DFT results

| formula | symmetry | functional | atomic volume [Å³ per atom] |
|---|---|---|---|
| SnSi2 | Imma | DFT-PBEsol | 20 |
| MnZrO4 | P21/c | MACE-MPA-0 (machine-learned potential) | 12 |
| Pb3SeTe2 | P-3m1 | DFT-PBEsol | 32 |
| Sn4Pb4S2Te5Se | P2/m | PET-OMat-S (machine-learned potential) | 31 |